The reaction O-H* + ZrCp(NMe2)3 → O-Zr(NMe2)3* + CpH (ZrCp(NMe2)3 = (cyclopentadienyl)tris(dimethylamido)zirconium) on amorphous SiO2 film surface with an areal OH density of 4.1/nm² (cell footprint 1.45 nm²) was studied in r²SCAN+rVV10 (remark: this method missed its lab check on barriers; a lower path may exist; one patch of a glass that a learned potential made; the saddle may be that of another motion; the slab has a lower form), where its transition-state energy relative to the adsorbed state equals 1.33 eV and its TS energy relative to separated reactants equals -0.04 eV.
Within HSE06-D3(BJ)//r²SCAN+rVV10, the reaction Si2H6(g) → SiH3* + SiH3* (dissociative adsorption) at neighbouring atoms of two dimers in one row (bare Si and bare Si) on otherwise hydrogen-terminated Si(001) 2x1 surface (cell cross-section 2.36 nm² parallel to the surface) (remark: r2SCAN+rVV10 missed its lab check on barriers) is found to have a forward reaction barrier from the adsorbed state of 0.29 eV, a transition state energy with respect to the isolated reactants of -0.30 eV, a reverse activation energy of 2.68 eV and an overall activation energy, largest rise from any state to a later one of 0.29 eV.
The reaction SiHCl(g) + H* → SiH2Cl* (insertion in a surface bond) at a surface Ge atom next to Si on H-terminated Si(001)-(2×1) (cell cross-section 2.36 nm² parallel to the surface) was studied in ωB97M-V//r²SCAN+rVV10 (remark: not checked against measurements; a lower path may exist), where its forward reaction barrier from the adsorbed state equals 0.42 eV, its transition state energy with respect to the isolated reactants equals -0.35 eV and its reverse activation energy equals 2.09 eV.
The reaction MoF6 → MoF5* + F* (with one of the surface's O pulled off it and onto the Mo in the product's settled form) on amorphous HfO2 with 6.7 F per nm² (1.19 nm² cell) was studied in HSE06-D3(BJ)//r²SCAN+rVV10 (remark: r2SCAN+rVV10 missed its lab check on barriers; includes a rearrangement of the surface; one patch of a glass that a learned potential made; the slab has a lower form), where its transition-state energy relative to the adsorbed state equals 0.07 eV.
The etch step (*N)2(*NH)SnF + HF(g) + H2O(g) → (*N)2SnF2···*NH2 + H2O(g) (HF adding across the Sn-N back bond (to *NH), with H2O as the proton's relay; Sn in place of the reacting Si atom) on NH2/NH-terminated β-Si3N4(0001) (6.0 NH2/nm², 6.0 NH/nm²) (computational cell spanning 1.50 nm² in the surface plane) was studied in HSE06-D3(BJ)//r²SCAN+rVV10 (remark: r2SCAN+rVV10 missed its lab check on barriers; a lower path may exist), where its ΔE‡ relative to the adsorbed reactants equals 1.14 eV, its barrier height relative to the separated reactants equals -0.14 eV and its reverse activation barrier with respect to the adsorbed final state equals 1.38 eV.
Within rev-vdW-DF2//r²SCAN+rVV10, the reaction Hf(NMe2)4 → C8H23HfN4* + H* (by C-H scission; Hf(NMe2)4 = tetrakis(dimethylamido)hafnium) at a full inhibitor layer of (diethylamino)trimethylsilane (bound by SiMe3(NEt2) → SiC7H18N* + ½ H2; 2.0 per nm²) on bare W(110) slab (cell footprint 1.48 nm²) (remark: not checked against measurements; an unconfirmed saddle; its electronic state is in doubt; the inhibitors move aside, over an unknown barrier) is found to have a transition-state energy relative to the adsorbed state of 1.53 eV.
The reaction Ru(C6H6)(chd) → Ru(chd)* + C6H6* (Ru(C6H6)(chd) = (benzene)(1,3-cyclohexadiene)ruthenium) at a full inhibitor layer of bis(dimethylamino)dimethylsilane (bound by SiMe2(NMe2)2 → SiC4H12N* + C2H6N*; 1.1 per nm²) on pristine TiN(100) (cell footprint 1.78 nm²) was studied in rev-vdW-DF2//r²SCAN+rVV10 (remark: not checked against measurements; an unconfirmed saddle; its electronic state is in doubt), where its transition-state energy relative to the adsorbed state equals 1.85 eV.
The reaction Si2H6(g) → SiH3* + SiH3* (dissociative adsorption) at the two atoms of one dimer (bare As and bare As) on bare c(4×4)β-reconstructed GaAs(001) surface (site: central dimer of a block, cell area: 1.28 nm²) was studied in rev-vdW-DF2//r²SCAN+rVV10 (remark: r2SCAN+rVV10 missed its lab check on barriers), where its forward reaction barrier from the adsorbed state equals 1.71 eV, its transition state energy with respect to the isolated reactants equals 1.39 eV and its overall activation energy, largest rise from any state to a later one equals 1.71 eV.
The reaction AsH3(g) → AsH2* + H* (dissociative adsorption) at neighbouring atoms of two dimers in one row (bare Ge and bare Ge) on clean germanium (001) surface with a 2×1 reconstruction (cell cross-section 2.56 nm² parallel to the surface) was studied in HSE06-D3(BJ)//r²SCAN+rVV10 (remark: r2SCAN+rVV10 missed its lab check on barriers), where its forward reaction barrier from the adsorbed state equals 0.52 eV, its transition state energy with respect to the isolated reactants equals -0.45 eV and its reverse activation energy equals 1.15 eV.
Within r²SCAN+rVV10, the etch step HCl(g) → Cl (on 3 Ru) + H (on 3 Ru) (HCl breaking its H-Cl bond) on Ru (0001) surface, no adsorbates (simulation cell with a 1.01 nm² cross-section parallel to the surface) (remark: not checked against measurements; no saddle was found) is found to have an activation barrier from the start of the path of 0.00 eV.
The reaction OctPO3H2 → C8H18O3P* + H* (by C-H scission; OctPO3H2 = octylphosphonic acid) on bare Mo(110) (1.54 nm² cell) was studied in rev-vdW-DF2//r²SCAN+rVV10 (remark: r2SCAN+rVV10 missed its lab check on barriers; crowded by its periodic images), where its transition-state energy relative to the adsorbed state equals 0.73 eV.
Within optB88-vdW//r²SCAN+rVV10, the reaction Hf(NMe2)4 → Hf(NMe2)3* + NMe2* (Hf(NMe2)4 = tetrakis(dimethylamido)hafnium) on OH-terminated a-MoO3 (4.1 OH/nm²) as a model for molybdenum native oxide (cell footprint 1.46 nm²) (remark: r2SCAN+rVV10 missed its lab check on barriers; an electron probably moves on adsorption; from a constrained structure, not a true saddle; one patch of a glass that a learned potential made) is found to have a transition-state energy relative to the adsorbed state of 0.88 eV.
The reaction O-H* + InMe3 → O-InMe2* + CH4 (InMe3 = trimethylindium) on amorphous Al2O3 film surface with an areal OH density of 7.2/nm² (cell footprint 1.11 nm²) was studied in optB88-vdW//r²SCAN+rVV10 (remark: r2SCAN+rVV10 missed its lab check on barriers; includes a surface proton's move; one patch of a glass that a learned potential made; the slab has a lower form), where its transition-state energy relative to the adsorbed state equals 0.36 eV.
Within r²SCAN+rVV10, the reaction O-Mg(C5H5)* + H2O → O-Mg(OH)* + CpH (co-reactant's ligand exchange; following O-H* + MgCp2 → O-Mg(C5H5)* + CpH; the grafted Mg is bonded to one O and two OH of the surface) on hydroxylated MgO(111), with 13.1 bridging OH per nm² (0.91 nm² cell) (remark: this method missed its lab check on barriers; a lower path may exist) is found to have a forward reaction barrier from the adsorbed state of 1.03 eV, a transition state energy with respect to the isolated reactants of 0.24 eV, an Eb,rev referenced to the adsorbed products of 0.25 eV and an overall kinetic barrier for reaction and desorption (largest cumulative climb between any state and a later one) of 1.15 eV.